Relaxed structures from a DFT study of a Si dangling bond (backed by three Si) near the interface of HfSiO4 on Si(001)

They can include metastable forms and reference structures, such as a clean host or a free molecule. Learned potentials proposed many of the starting structures, and made any amorphous part.

A reaction's end (H5Hf19O89Si123, net moment 1 μB), relaxed in r2SCAN:
236
Lattice="10.8885 0 0 0 10.8885 0 -1.2979 0.0441 32.6726" pbc="T T T"
O 1.14 3.946 0.131
O 3.602 6.843 0.064
O 9.28 1.507 0.196
H 8.119 5.469 0.198
Si 0.243 5.285 0.435
Si 4.838 5.805 0.436
Si 5.66 10.253 0.429
Si 8.062 2.535 0.561
Si 7.463 8.628 0.643
Si 10.358 0.384 0.705
Si 2.56 7.954 0.717
Si 2.257 2.917 0.771
Si 8.934 4.646 1.172
Si 6.493 1.261 1.767
Si 3.857 9.559 1.844
Si 3.85 4.176 1.895
Si 6.416 6.916 1.865
Si 9.199 9.596 1.898
Si 1.057 1.418 2.068
Si 1.111 6.756 2.058
Si 5.194 2.705 3.146
Si 7.88 5.53 3.116
Si 10.576 8.202 3.231
Si 2.491 10.892 3.243
Si 7.851 0.039 3.287
Si 5.096 8.2 3.313
Si 10.644 2.757 3.419
Si 2.513 5.454 3.38
Si 6.58 4.089 4.5
Si 3.819 1.407 4.584
Si 9.212 6.839 4.574
Si 1.097 9.538 4.585
Si 6.501 9.556 4.641
Si 9.21 1.403 4.652
Si 1.098 4.135 4.707
Si 3.819 6.842 4.715
Si 10.625 0.024 5.95
Si 5.232 5.441 5.944
Si 5.153 0.048 5.979
Si 2.462 2.726 5.998
Si 7.878 2.779 5.978
Si 10.583 5.511 5.978
Si 2.427 8.208 6.011
Si 7.871 8.181 5.973
Si 1.081 1.374 7.347
Si 6.522 1.408 7.327
Si 3.84 4.112 7.313
Si 9.245 4.13 7.346
Si 1.058 6.851 7.344
Si 9.255 9.552 7.306
Si 6.537 6.813 7.354
Si 3.795 9.578 7.356
Si 2.437 0.032 8.729
Si 7.89 0.026 8.656
Si -0.279 2.755 8.695
Si 5.179 2.764 8.689
Si 2.453 5.479 8.651
Si 7.897 5.472 8.731
Si -0.289 8.21 8.693
Si 5.16 8.192 8.699
Si 3.83 1.414 10.046
Si 9.222 1.384 10.036
Si 1.113 4.125 10.031
Si 6.548 9.559 10.045
Si 6.518 4.108 10.081
Si 3.779 6.83 10.052
Si 9.256 6.859 10.066
Si 1.068 9.541 10.071
Si -0.313 0.019 11.388
Si 5.191 0.048 11.393
Si 7.856 2.713 11.429
Si 2.499 2.794 11.396
Si -0.245 5.497 11.382
Si 5.146 5.486 11.418
Si 2.427 8.179 11.44
Si 7.891 8.202 11.435
Si 1.109 1.392 12.639
Si 9.254 4.126 12.672
Si 3.836 9.569 12.727
Si 3.835 4.136 12.836
Si 1.075 6.818 12.833
Si 6.498 6.844 12.777
Si 9.237 9.571 12.811
Si 6.494 1.367 12.855
Si -0.224 2.768 13.936
Si 2.446 0.054 14.01
Si 7.859 5.413 14.049
Si 5.158 2.759 14.247
Si 2.473 5.489 14.212
Si -0.316 8.187 14.174
Si 5.173 8.259 14.151
Si 7.855 10.878 14.219
Si 9.324 1.463 15.301
Si 1.059 4.049 15.424
Si 9.092 6.835 15.438
Si 1.157 9.579 15.409
Si 3.672 1.392 15.51
Si 6.607 4.088 15.582
Si 3.861 6.884 15.558
Si 6.527 9.509 15.692
Si -0.123 0.21 16.615
Si -0.494 5.315 16.59
Si 5.628 5.888 16.721
Si 8.362 2.982 16.798
Si 2.741 8.54 16.828
Si 4.902 10.803 16.828
Si 2.02 2.459 16.891
Si 7.325 7.558 16.89
O 9.365 4.216 17.256
O 0.905 1.29 17.382
O 3.854 9.653 17.529
H 9.985 10.347 17.628
O 0.33 6.196 17.674
O 5.359 0.836 18.111
O 8.202 2.052 18.098
H 5.258 5.534 18.113
O 2.074 8.223 18.288
O 2.386 3.001 18.37
O 7.629 7.551 18.502
Hf 0.579 7.181 19.316
O 3.148 0.656 19.616
Si 4.78 1.014 19.607
O -0.318 0.464 19.833
O 9.909 8.577 19.77
Hf 3.192 9.429 19.894
Hf 8.835 1.735 19.954
Hf 1.513 2.111 19.974
O 9.809 5.898 20.004
O -0.12 3.275 20.14
O 4.152 7.745 20.09
O 5.087 2.46 20.231
O 7.508 0.397 20.296
O 4.331 5.058 20.251
O 1.942 6.262 20.325
O 1.266 9.228 20.344
O 8.318 3.651 20.443
Hf 8.238 7.301 20.366
Si -0.235 9.856 20.506
O 5.198 10.549 20.469
Si 9.709 4.4 20.717
Si 3.513 6.381 20.735
Si 4.236 3.631 21.008
O 2.694 3.185 21.088
O 7.595 8.999 21.269
Si 6.619 10.374 21.438
O 7.038 6.238 21.653
O 1.384 0.961 21.876
O 3.169 9.777 22.048
O 9.333 1.678 22.099
O -0.633 9.919 22.067
O 9.953 4.742 22.292
O 3.617 6.582 22.316
O 9.29 7.371 22.344
O 4.896 3.892 22.5
O 6.916 0.582 22.648
O 5.734 9.258 22.604
Si 2.666 0.314 22.706
O 3.831 1.376 22.904
Si 8.02 1.683 23.115
Si 9.654 6.046 23.219
Hf 7.34 8.012 23.192
Hf -0.18 0.412 23.307
Hf 6.544 5.049 23.326
Hf 4.128 8.206 23.32
O 7.338 3.124 23.366
O 5.731 6.978 23.898
O 2.077 8.011 24.012
O 1.853 0.033 24.093
O 8.243 5.911 24.052
Hf 4.564 2.694 24.202
O 0.037 6.2 24.18
O 8.908 1.008 24.342
O 7.842 9.144 24.659
Si 1.338 6.837 24.874
O -0.229 10.032 24.942
O 5.657 1.291 24.993
O 5.613 4.397 25.156
O 2.436 5.681 25.198
O 3.975 9.234 25.152
O 2.998 3.129 25.327
Hf 1.754 9.449 25.712
Hf 8.869 10.33 25.78
Si 2.518 4.41 26.199
O 0.963 7.698 26.195
Si 5.907 1.102 26.557
Si 4.531 9.277 26.679
O 7.453 0.703 26.878
O -1.033 1.198 26.927
O 1.057 4.3 26.923
O 5.649 8.159 27.032
O 5.077 10.731 27.087
Hf 5.697 4.434 27.207
O 1.242 10.68 27.185
O 5.596 2.506 27.254
O 3.578 4.644 27.435
O 8.994 9.208 27.405
O 3.155 9.115 27.503
O 7.614 4.718 27.746
Si 0.234 0.805 27.799
O 1.141 2.047 28.396
Hf 8.433 1.098 28.63
Si 5.806 7.676 28.6
O 5.187 6.172 28.655
Hf 0.597 4.122 28.772
O 9.574 3.212 28.887
Si 8.476 8.914 28.902
Si 8.638 4.595 28.994
O 7.394 7.693 28.959
O 3.541 0.884 29.064
O -0.935 5.617 29.065
O -0.561 0.31 29.159
O 5.226 3.822 29.477
O 4.908 8.619 29.531
O 7.849 10.293 29.455
Si 2.313 1.733 29.585
O 1.633 5.756 29.605
Hf 3.356 9.813 29.647
O 7.146 2.078 29.652
Hf 3.678 5.086 29.693
O -1.084 8.535 29.82
O 2.403 3.347 29.901
O 1.615 8.814 29.91
O 7.696 4.513 30.335
Si 6.507 3.359 30.354
Hf 0.21 7.068 30.366
O 1.581 0.708 30.619
Hf 0.195 10.143 30.746
O 3.999 5.417 31.59
O 3.865 10.265 31.556
O -0.875 6.134 31.699
O 6.009 3.001 31.836
H 6.99 7.246 31.78
O 6.702 8.164 31.836
O -1.047 10.842 32.048
O 0.424 8.469 32.053
H 1.633 2.265 32.329

A reaction's end (H5Hf19O89Si123, net moment 1 μB), relaxed in r2SCAN:
236
Lattice="10.8885 0 0 0 10.8885 0 -1.2979 0.0441 32.6726" pbc="T T T"
O 3.565 6.8 0.029
O 9.265 1.413 0.133
O 1.223 3.954 0.06
Si 4.818 5.775 0.433
Si 0.251 5.217 0.492
Si 8.127 2.486 0.635
Si 5.688 10.249 0.552
Si 10.386 0.355 0.697
Si 2.287 2.884 0.746
Si 2.55 7.909 0.752
Si 7.465 8.646 0.767
Si 6.521 1.252 1.813
Si 9.334 4.169 1.751
Si 6.446 6.84 1.837
Si 3.864 4.14 1.902
Si 3.851 9.519 1.869
Si 9.259 9.576 1.934
Si 1.063 1.417 2.061
Si 1.122 6.709 2.097
Si 7.9 5.469 3.119
Si 5.209 2.69 3.173
Si 2.484 10.883 3.245
Si 7.891 0.028 3.316
Si 10.596 2.842 3.308
Si 5.132 8.147 3.309
Si 10.595 8.163 3.268
Si 2.534 5.412 3.403
Si 6.579 4.078 4.532
Si 3.824 1.382 4.593
Si 9.252 1.427 4.639
Si 9.203 6.811 4.589
Si 1.11 9.526 4.603
Si 6.52 9.53 4.642
Si 1.098 4.096 4.705
Si 3.837 6.817 4.726
Si 10.637 0.032 5.941
Si 5.162 0.026 5.973
Si 2.462 2.702 5.997
Si 7.896 2.765 5.98
Si 5.235 5.426 5.965
Si 10.591 5.488 5.974
Si 2.446 8.193 6.01
Si 7.881 8.163 5.982
Si 6.532 1.391 7.32
Si 3.835 4.091 7.315
Si 1.065 6.837 7.336
Si 9.266 9.552 7.296
Si 1.095 1.356 7.358
Si 9.257 4.117 7.352
Si 6.546 6.799 7.367
Si 3.809 9.561 7.36
Si 7.898 0.015 8.647
Si 2.456 5.466 8.642
Si 2.451 0.016 8.727
Si -0.27 2.74 8.692
Si 5.185 2.747 8.676
Si 7.909 5.46 8.729
Si -0.281 8.204 8.675
Si 5.168 8.178 8.699
Si 3.84 1.402 10.041
Si 9.226 1.373 10.03
Si 1.117 4.118 10.026
Si 3.781 6.818 10.046
Si 6.556 9.55 10.039
Si 6.522 4.095 10.071
Si 9.265 6.857 10.056
Si 1.075 9.528 10.064
Si 5.199 0.038 11.381
Si 7.86 2.703 11.414
Si 2.504 2.785 11.377
Si -0.241 5.494 11.367
Si 5.152 5.477 11.402
Si 2.431 8.168 11.426
Si 7.897 8.195 11.422
Si -0.309 10.896 11.372
Si 1.112 1.385 12.619
Si 9.254 4.124 12.654
Si 3.84 9.561 12.711
Si 6.501 1.358 12.844
Si 3.837 4.127 12.818
Si 1.076 6.814 12.823
Si 6.502 6.841 12.763
Si 9.239 9.565 12.801
Si -0.223 2.762 13.904
Si 2.449 0.05 13.98
Si 7.865 5.413 14.025
Si 5.173 8.255 14.128
Si 5.16 2.75 14.222
Si 2.476 5.484 14.187
Si -0.314 8.185 14.162
Si 7.86 10.87 14.209
Si 9.332 1.463 15.284
Si 1.055 4.046 15.391
Si 9.093 6.831 15.429
Si 1.158 9.591 15.391
Si 3.668 1.386 15.486
Si 6.607 4.088 15.547
Si 3.861 6.881 15.535
Si 6.52 9.502 15.678
Si -0.109 0.225 16.606
Si -0.499 5.298 16.566
Si 5.626 5.879 16.694
Si 8.35 2.984 16.756
Si 2.733 8.534 16.792
Si 4.891 10.799 16.81
Si 2.024 2.47 16.852
Si 7.313 7.551 16.863
O 9.364 4.2 17.246
O 0.91 1.308 17.413
O 3.833 9.653 17.536
H 9.998 10.353 17.612
O 0.322 6.156 17.683
O 5.34 0.833 18.104
O 8.155 2.064 18.07
H 5.258 5.519 18.086
O 2.393 3.032 18.334
O 2.059 8.212 18.263
O 7.601 7.553 18.493
Hf 0.559 7.183 19.285
O 3.12 0.665 19.603
Si 4.752 1.022 19.589
O -0.371 0.487 19.803
O 9.876 8.58 19.75
Hf 3.163 9.428 19.816
Hf 8.785 1.76 19.907
Hf 1.475 2.119 19.878
O 9.773 5.913 19.999
O -0.164 3.279 20.11
O 4.136 7.758 20.059
O 5.057 2.466 20.227
O 4.29 5.071 20.24
O 7.478 0.408 20.287
O 1.913 6.302 20.346
Hf 8.211 7.317 20.336
O 1.236 9.272 20.291
O 8.275 3.669 20.429
Si -0.269 9.876 20.455
O 5.164 10.558 20.464
Si 9.673 4.409 20.692
Si 3.494 6.408 20.717
O 2.649 3.173 21.044
Si 4.183 3.637 20.98
O 7.545 9.006 21.267
Si 6.582 10.387 21.414
O 6.995 6.265 21.658
O 1.339 0.983 21.829
O 3.128 9.771 22.034
O -0.676 9.94 22.021
O 9.277 1.701 22.094
O 9.913 4.741 22.273
O 3.635 6.621 22.3
O 9.256 7.38 22.361
O 4.837 3.907 22.483
Si 2.62 0.319 22.643
O 6.868 0.581 22.637
O 5.683 9.262 22.624
O 3.796 1.357 22.918
Si 7.956 1.694 23.105
Hf -0.246 0.46 23.222
Si 9.614 6.035 23.211
Hf 7.297 8.018 23.177
O 7.248 3.125 23.34
Hf 6.494 5.077 23.296
Hf 4.085 8.216 23.344
O 5.694 6.991 23.922
O 1.991 7.974 23.947
O 1.784 0.04 24.026
O 8.202 5.891 24.043
Hf 4.595 2.678 24.159
O -0.003 6.145 24.188
O 8.85 1.026 24.337
O 7.784 9.144 24.668
Si 1.308 6.79 24.854
O -0.306 10.032 24.866
O 5.75 1.34 24.988
O 5.615 4.404 25.166
O 2.427 5.661 25.2
O 3.051 3.117 25.323
O 3.802 9.109 25.315
Hf 1.565 9.448 25.536
Hf 8.808 10.339 25.761
Si 2.557 4.388 26.198
O 0.94 7.677 26.162
Si 5.915 1.108 26.555
Si 4.49 9.269 26.786
O 7.44 0.658 26.945
O -0.992 1.099 26.942
O 1.109 4.242 26.947
O 4.987 10.777 26.986
O 5.744 8.264 27.104
Hf 5.734 4.418 27.188
O 1.306 10.553 27.176
O 5.634 2.498 27.291
O 3.619 4.634 27.436
O 9.053 9.155 27.352
O 7.654 4.701 27.737
Si 0.285 0.687 27.8
O 3.387 8.988 27.903
O 1.194 1.942 28.385
O 5.204 6.192 28.649
Si 5.915 7.638 28.594
Hf 8.469 1.063 28.676
Hf 0.632 4.045 28.786
O 9.595 3.149 28.864
Si 8.581 8.855 28.853
Si 8.679 4.552 28.982
O 7.497 7.623 28.965
O 3.648 0.839 29.094
O -0.882 5.548 29.084
O -0.512 0.231 29.17
O 7.92 10.207 29.442
O 5.29 3.815 29.535
Si 2.381 1.659 29.563
O 7.195 2.033 29.747
Hf 3.706 5.026 29.701
O 1.641 5.665 29.662
O -1.002 8.457 29.794
O 5.185 8.597 29.757
Hf 3.361 9.815 29.786
O 2.444 3.268 29.887
O 1.686 8.726 30.06
O 7.761 4.499 30.327
Si 6.576 3.355 30.419
Hf 0.223 6.961 30.471
O 1.708 0.54 30.561
H 5.739 8.596 30.621
Hf 0.218 10.046 30.771
O 3.993 5.404 31.578
O 4.044 10.204 31.627
O -0.998 6.1 31.748
H 7.344 7.741 31.693
O 6.586 8.32 31.829
O 6.132 3.143 31.945
O -1.006 10.82 32.034
O 0.346 8.401 32.109
H 1.658 2.221 32.301

A reaction's end (H5Hf19O89Si123, net moment 1 μB), relaxed in r2SCAN under constraints:
236
Lattice="10.8885 0 0 0 10.8885 0 -1.2979 0.0441 32.6726" pbc="T T T"
O 9.234 1.446 0.138
O 1.2 3.927 0.08
O 3.582 6.839 0.052
Si 4.815 5.794 0.433
Si 0.273 5.236 0.455
Si 5.612 10.269 0.461
Si 8.098 2.523 0.632
Si 10.339 0.361 0.68
Si 2.546 7.949 0.723
Si 7.386 8.672 0.667
Si 2.283 2.884 0.763
Si 9.325 4.208 1.726
Si 6.466 1.266 1.758
Si 6.426 6.893 1.804
Si 3.837 4.173 1.905
Si 3.823 9.557 1.856
Si 9.181 9.574 1.861
Si 1.026 1.42 2.048
Si 1.101 6.748 2.058
Si 7.875 5.51 3.083
Si 2.447 0.01 3.237
Si 5.185 2.711 3.15
Si 10.546 8.191 3.216
Si 7.846 0.039 3.256
Si 10.567 2.864 3.285
Si 5.102 8.172 3.281
Si 2.497 5.448 3.386
Si 6.554 4.11 4.499
Si 3.796 1.405 4.571
Si 9.207 1.444 4.595
Si 9.178 6.837 4.56
Si 1.062 9.54 4.574
Si 6.489 9.553 4.607
Si 1.068 4.12 4.68
Si 3.804 6.851 4.704
Si 10.596 0.054 5.915
Si 5.206 5.452 5.941
Si 5.138 0.044 5.952
Si 2.433 2.73 5.978
Si 7.867 2.79 5.953
Si 10.563 5.509 5.956
Si 2.405 8.216 5.992
Si 7.85 8.191 5.957
Si 1.062 1.376 7.332
Si 6.505 1.413 7.298
Si 3.81 4.114 7.297
Si 9.227 4.136 7.332
Si 6.519 6.822 7.344
Si 1.036 6.855 7.323
Si 3.779 9.581 7.338
Si 9.236 9.573 7.278
Si 7.87 0.036 8.637
Si 2.43 5.485 8.637
Si 2.421 0.037 8.713
Si -0.297 2.76 8.681
Si 5.16 2.768 8.665
Si 7.88 5.48 8.718
Si -0.308 8.225 8.667
Si 5.141 8.199 8.687
Si 3.813 1.42 10.03
Si 9.204 1.39 10.022
Si 1.094 4.131 10.019
Si 3.76 6.835 10.038
Si 9.241 6.872 10.047
Si 6.53 9.569 10.031
Si 6.498 4.112 10.063
Si 1.052 9.547 10.055
Si -0.329 0.026 11.373
Si 5.174 0.056 11.381
Si 7.838 2.72 11.415
Si 2.483 2.8 11.382
Si -0.263 5.508 11.368
Si 5.129 5.491 11.403
Si 2.409 8.185 11.427
Si 7.875 8.211 11.42
Si 1.093 1.398 12.627
Si 9.237 4.135 12.659
Si 3.82 9.576 12.716
Si 6.478 1.374 12.844
Si 3.82 4.141 12.825
Si 1.059 6.824 12.822
Si 6.483 6.85 12.763
Si 9.222 9.578 12.799
Si -0.239 2.776 13.925
Si 2.431 0.061 14.001
Si 7.844 5.42 14.04
Si 5.159 8.266 14.138
Si 5.144 2.766 14.238
Si 2.459 5.495 14.202
Si -0.331 8.195 14.164
Si 7.84 10.885 14.209
Si 9.31 1.47 15.293
Si 1.046 4.056 15.416
Si 9.079 6.842 15.431
Si 1.142 9.586 15.403
Si 3.658 1.398 15.503
Si 3.848 6.891 15.547
Si 6.594 4.094 15.575
Si 6.513 9.514 15.683
Si -0.136 0.218 16.609
Si -0.507 5.321 16.582
Si 5.616 5.896 16.713
Si 8.35 2.989 16.793
Si 2.729 8.546 16.819
Si 4.89 10.81 16.822
Si 2.007 2.465 16.884
Si 7.314 7.564 16.885
O 9.353 4.224 17.252
O 0.892 1.297 17.379
O 3.841 9.66 17.527
H 9.972 10.359 17.625
O 0.317 6.2 17.672
O 5.351 0.838 18.107
O 8.196 2.063 18.099
H 5.242 5.542 18.105
O 2.067 8.227 18.284
O 2.375 3.004 18.367
O 7.622 7.556 18.5
Hf 0.575 7.183 19.311
O 3.144 0.661 19.618
Si 4.777 1.017 19.604
O -0.319 0.471 19.836
O 9.906 8.582 19.77
Hf 3.188 9.432 19.881
Hf 8.832 1.742 19.951
Hf 1.509 2.114 19.97
O 9.803 5.903 20.006
O -0.124 3.279 20.142
O 4.149 7.749 20.084
O 5.085 2.464 20.229
O 4.327 5.063 20.248
O 7.507 0.404 20.299
O 1.938 6.268 20.324
O 1.264 9.234 20.342
Hf 8.236 7.308 20.36
O 8.314 3.656 20.45
Si -0.236 9.861 20.505
O 5.196 10.555 20.468
Si 9.706 4.406 20.719
Si 3.51 6.387 20.731
Si 4.233 3.636 21.004
O 2.693 3.184 21.088
O 7.592 9.005 21.27
Si 6.616 10.381 21.437
O 7.038 6.243 21.655
O 1.383 0.965 21.884
O 3.167 9.775 22.048
O 9.331 1.68 22.104
O -0.633 9.923 22.068
O 9.953 4.748 22.294
O 3.619 6.59 22.312
O 9.289 7.378 22.348
O 4.896 3.898 22.496
O 6.91 0.587 22.65
O 5.732 9.263 22.606
Si 2.664 0.31 22.708
O 3.835 1.366 22.915
Si 8.017 1.687 23.118
Si 9.656 6.052 23.221
Hf 7.34 8.02 23.192
Hf -0.183 0.414 23.308
Hf 6.547 5.059 23.321
Hf 4.126 8.21 23.321
O 7.33 3.127 23.366
O 5.732 6.982 23.901
O 2.077 8.009 24.016
O 8.244 5.915 24.054
O 1.852 10.915 24.098
Hf 4.579 2.693 24.19
O 0.039 6.2 24.184
O 8.903 1.013 24.348
O 7.837 9.158 24.658
Si 1.342 6.833 24.878
O -0.232 10.036 24.949
O 5.687 1.32 25.011
O 5.622 4.4 25.165
O 2.443 5.678 25.203
O 3.974 9.224 25.169
O 3.018 3.127 25.323
Hf 1.75 9.446 25.718
Hf 8.865 10.337 25.785
Si 2.535 4.404 26.199
O 0.97 7.693 26.2
Si 5.918 1.113 26.574
Si 4.532 9.289 26.694
O 7.454 0.691 26.915
O -1.044 1.193 26.943
O 1.076 4.288 26.926
O 5.672 8.196 27.068
O 5.06 10.754 27.08
Hf 5.713 4.439 27.203
O 1.225 10.655 27.203
O 5.638 2.511 27.3
O 3.596 4.629 27.436
O 8.994 9.167 27.384
O 3.171 9.109 27.534
O 7.632 4.733 27.734
Si 0.224 0.793 27.81
O 1.14 2.033 28.394
O 5.198 6.168 28.645
Si 5.801 7.676 28.621
Hf 8.425 1.117 28.666
Hf 0.612 4.114 28.773
O 9.576 3.216 28.88
Si 8.499 8.912 28.886
Si 8.663 4.611 28.972
O -0.913 5.624 29.046
O 7.393 7.704 29.019
O 3.546 0.863 29.072
O -0.576 0.305 29.168
O 7.858 10.282 29.448
O 5.262 3.826 29.534
Si 2.316 1.715 29.581
O 1.639 5.739 29.614
O 4.93 8.596 29.601
Hf 3.687 5.065 29.7
Hf 3.361 9.798 29.683
O 7.184 2.086 29.775
O -1.079 8.517 29.819
O 2.415 3.33 29.89
O 1.625 8.792 29.93
O 7.734 4.562 30.325
Si 6.549 3.402 30.42
Hf 0.216 7.043 30.396
O 1.573 0.697 30.61
Hf 0.199 10.125 30.747
H 7.317 7.439 31.033
O 3.965 5.396 31.587
H 7.348 6.042 31.602
O 3.828 10.281 31.578
O -0.879 6.08 31.703
O 7.132 6.955 31.847
O 6.121 3.22 31.955
O -1.055 10.825 32.026
O 0.396 8.451 32.058
H 1.697 2.226 32.348

A reaction's end (H5Hf19O89Si123, net moment 1 μB), relaxed in r2SCAN:
236
Lattice="10.8885 0 0 0 10.8885 0 -1.2979 0.0441 32.6726" pbc="T T T"
O 9.246 1.431 0.124
O 1.198 3.94 0.077
O 3.556 6.792 0.075
H 5.726 8.543 0.251
Si 4.811 5.768 0.433
Si 5.554 10.266 0.427
Si 0.236 5.222 0.46
Si 8.101 2.499 0.619
Si 7.42 8.622 0.637
Si 10.356 0.357 0.679
Si 2.523 7.916 0.715
Si 2.274 2.882 0.75
Si 9.317 4.179 1.733
Si 6.484 1.247 1.768
Si 6.456 6.833 1.796
Si 3.794 9.541 1.832
Si 3.843 4.147 1.9
Si 9.207 9.583 1.888
Si 1.032 1.422 2.051
Si 1.085 6.73 2.062
Si 7.894 5.481 3.111
Si 2.455 0.011 3.237
Si 5.201 2.699 3.154
Si 5.14 8.182 3.241
Si 10.561 8.187 3.234
Si 7.861 0.037 3.275
Si 10.576 2.857 3.292
Si 2.507 5.439 3.374
Si 6.564 4.091 4.515
Si 3.811 1.398 4.574
Si 9.225 1.435 4.603
Si 9.194 6.827 4.572
Si 1.083 9.534 4.582
Si 6.503 9.545 4.612
Si 1.083 4.116 4.681
Si 3.832 6.85 4.67
Si 10.613 0.046 5.921
Si 5.218 5.453 5.936
Si 5.15 0.035 5.956
Si 2.446 2.724 5.978
Si 7.881 2.775 5.963
Si 10.582 5.502 5.963
Si 2.438 8.207 5.984
Si 7.861 8.181 5.962
Si 1.077 1.371 7.336
Si 6.518 1.401 7.304
Si 3.823 4.114 7.293
Si 9.243 4.127 7.335
Si 1.062 6.849 7.319
Si 6.529 6.816 7.348
Si 3.796 9.572 7.343
Si 9.249 9.565 7.279
Si 7.883 0.026 8.642
Si 2.446 5.48 8.64
Si 2.434 0.029 8.714
Si -0.283 2.753 8.686
Si 5.172 2.764 8.663
Si 7.893 5.472 8.718
Si -0.289 8.217 8.663
Si 5.156 8.193 8.694
Si 3.826 1.415 10.029
Si 9.215 1.383 10.025
Si 1.107 4.127 10.021
Si 3.772 6.83 10.043
Si 9.255 6.866 10.043
Si 6.544 9.562 10.037
Si 6.51 4.106 10.063
Si 1.064 9.541 10.056
Si -0.318 0.019 11.376
Si 5.185 0.052 11.382
Si 7.848 2.714 11.416
Si 2.494 2.794 11.383
Si -0.252 5.502 11.369
Si 5.141 5.484 11.406
Si 2.42 8.18 11.429
Si 7.889 8.203 11.422
Si 1.103 1.393 12.627
Si 9.246 4.13 12.659
Si 3.829 9.572 12.716
Si 6.487 1.369 12.845
Si 3.829 4.136 12.826
Si 1.067 6.82 12.824
Si 6.494 6.845 12.764
Si 9.232 9.572 12.802
Si -0.231 2.771 13.925
Si 2.439 0.056 14.002
Si 7.853 5.415 14.041
Si 5.167 8.261 14.139
Si 5.152 2.76 14.239
Si 2.467 5.49 14.202
Si -0.322 8.189 14.167
Si 7.848 10.879 14.21
Si 9.317 1.465 15.292
Si 1.051 4.052 15.415
Si 9.085 6.838 15.434
Si 1.15 9.582 15.402
Si 3.664 1.395 15.504
Si 3.854 6.887 15.548
Si 6.601 4.091 15.574
Si 6.518 9.511 15.685
Si -0.13 0.213 16.608
Si -0.502 5.316 16.584
Si 5.62 5.89 16.714
Si 8.354 2.984 16.791
Si 2.733 8.542 16.821
Si 4.893 10.806 16.824
Si 2.01 2.463 16.884
Si 7.316 7.56 16.887
O 9.36 4.216 17.251
O 0.897 1.293 17.379
O 3.844 9.656 17.528
H 9.978 10.353 17.623
O 0.319 6.195 17.674
O 5.349 0.837 18.11
O 8.192 2.057 18.095
H 5.246 5.535 18.105
O 2.064 8.225 18.284
O 2.373 3.006 18.365
O 7.618 7.555 18.502
Hf 0.568 7.186 19.311
O 3.137 0.662 19.615
Si 4.77 1.019 19.604
O -0.33 0.472 19.832
O 9.896 8.583 19.77
Hf 3.18 9.434 19.883
Hf 8.822 1.743 19.95
Hf 1.501 2.117 19.967
O 9.796 5.906 20.007
O -0.13 3.282 20.142
O 4.141 7.752 20.089
O 5.076 2.466 20.228
O 4.318 5.065 20.248
O 7.495 0.406 20.299
O 1.929 6.272 20.326
O 1.255 9.238 20.336
O 8.306 3.658 20.443
Hf 8.226 7.31 20.366
Si -0.246 9.864 20.503
O 5.186 10.556 20.471
Si 9.697 4.408 20.718
Si 3.501 6.389 20.733
Si 4.224 3.637 21.004
O 2.684 3.187 21.086
O 7.581 9.007 21.273
Si 6.606 10.384 21.44
O 7.027 6.245 21.657
O 1.371 0.969 21.877
O 3.154 9.779 22.047
O 9.321 1.684 22.1
O -0.642 9.926 22.065
O 9.94 4.75 22.294
O 3.608 6.589 22.314
O 9.277 7.38 22.35
O 4.884 3.899 22.497
O 5.719 9.267 22.609
Si 2.652 0.315 22.704
O 6.901 0.592 22.651
O 3.821 1.372 22.91
Si 8.007 1.692 23.116
Si 9.642 6.053 23.223
Hf 7.328 8.024 23.197
Hf -0.196 0.421 23.304
Hf 6.533 5.06 23.324
Hf 4.112 8.212 23.32
O 7.325 3.134 23.363
O 5.718 6.987 23.902
O 2.059 8.013 24.009
O 1.837 0.036 24.093
O 8.23 5.919 24.055
Hf 4.555 2.699 24.193
O 0.025 6.201 24.186
O 8.895 1.02 24.346
O 7.824 9.163 24.661
Si 1.329 6.837 24.875
O -0.244 10.042 24.946
O 5.664 1.323 25.007
O 5.603 4.4 25.163
O 2.43 5.684 25.203
O 3.943 9.232 25.165
O 2.991 3.13 25.322
Hf 1.722 9.456 25.71
Hf 8.853 10.345 25.789
Si 2.511 4.408 26.199
O 0.959 7.699 26.198
Si 5.903 1.116 26.57
Si 4.519 9.285 26.682
O 7.441 0.707 26.908
O -1.059 1.188 26.945
O 1.051 4.299 26.923
O 5.641 8.172 27.038
O 5.068 10.739 27.073
Hf 5.693 4.436 27.206
O 1.205 10.645 27.216
O 5.605 2.509 27.295
O 3.571 4.628 27.439
O 8.998 9.191 27.388
O 3.172 9.115 27.546
O 7.609 4.729 27.728
Si 0.204 0.789 27.816
O 1.119 2.037 28.386
O 5.169 6.171 28.639
Si 5.81 7.663 28.59
Hf 8.402 1.11 28.672
Hf 0.584 4.113 28.769
O 9.555 3.219 28.875
O 7.398 7.68 28.941
Si 8.485 8.898 28.885
O 3.533 0.887 29.004
Si 8.63 4.61 28.978
O -0.94 5.622 29.052
O -0.59 0.317 29.184
O 7.839 10.271 29.44
O 5.239 3.827 29.538
Si 2.309 1.721 29.554
O 1.604 5.733 29.634
O 4.967 8.613 29.591
Hf 3.365 9.834 29.643
Hf 3.666 5.063 29.695
O 7.156 2.083 29.768
O -1.068 8.52 29.797
O 2.396 3.33 29.884
O 1.661 8.814 29.949
O 7.711 4.558 30.322
Si 6.535 3.408 30.421
Hf 0.155 7.011 30.408
O 1.602 0.671 30.58
Hf 0.206 10.107 30.729
H 6.05 8.602 31.058
O 3.946 10.405 31.509
O 3.963 5.402 31.581
O -0.963 6.084 31.719
O 6.677 8.447 31.789
O 6.107 3.195 31.956
O 0.384 8.415 32.043
O -1.008 10.813 32.05
H 1.668 2.22 32.325
